Simulation summary

ordered HfMoS₁.₅Te₂.₅ (space group Pm) by PBE+D3(BJ) => density of states within about 0.4 eV of the Fermi level 0.431 states/eV per atom
ordered SnMoS₃.₅Se₀.₅ (space group P3m1), uniaxially strained by +1% along [112̄0] by PBE+D3(BJ) => density of states within about 0.4 eV of the Fermi level 0.189 states/eV per atom, energy relative to the unstrained cell 0.831 meV/atom, uniaxial stress, positive in tension 1.395 GPa
TaWMo₂Se₈ (space group Pmm2), ε_biax = +1.5% in the (010) plane by PBE+D3(BJ) => density of states within about 0.4 eV of the Fermi level 0.251 states/eV per atom, energy relative to the unstrained cell 5.813 meV/atom, mean in-plane stress, positive in tension 3.120 GPa
Al₄ZrC₄ (space group P3̄m1), uniaxial [11̄00] strain of -3%, laterally clamped by PBE => density of states within about 0.4 eV of the Fermi level 0.118 states/eV per atom, energy relative to the unstrained cell 12.37 meV/atom, uniaxial stress, positive in tension -11.09 GPa